Calculated properties

DFT-LDA gives a (11-20) film of ZrWC2 (film thickness ~9 Å, plane indexed on the ordered lattice, Nb replacing the outermost W atoms) a work function of 3.27 eV.

r2SCAN meta-GGA predicts that the P_Ru⁰ defect in ZrRuP [P31m] (supercell size: 27 atoms) has a DOS within ~0.4 eV of EF of 0.443 states/eV per atom.

MACE-MPA-0 (machine-learned potential) predicts that Ga2AlP3(11-20) [P3m1] (t_film = 7.7 Å) has a surface energy σ of 0.75 J/m2.

DFT (PBE) predicts that the F_O defect (site 4 of 4) in ordered Hf0.5Zr0.5O2 [Pc] (doped with 6.25% fluorine) has a lattice parameter a of 5.196 Å, a b of 5.218 Å, a lattice parameter c of 5.362 Å, a ⟨dNN⟩ (dopant site, 3-fold coordination) of 2.214 Å and a change in average atomic volume of 0.533 %.